Simulation summary

Compound, Space group, Method, Result
trigonal Nb3TeI7, "P3m1, No. 156", HSE, calculated smallest direct gap 1.17 eV; calculated band gap including spin-orbit coupling 1.08 eV; calculated spin-orbit-corrected direct band-gap energy 1.08 eV
triclinic Ge2O3F2, "P-1, No. 2", HSE, calculated smallest direct gap 3.75 eV; calculated band gap including spin-orbit coupling 3.47 eV
triclinic TlReCl4, "P-1, No. 2", r²SCAN+rVV10, calculated smallest direct gap 1.55 eV; calculated band gap including spin-orbit coupling 1.18 eV
Y3Ga5SiO14, P3, HSE, calculated smallest direct gap 5.48 eV; calculated band gap including spin-orbit coupling 5.46 eV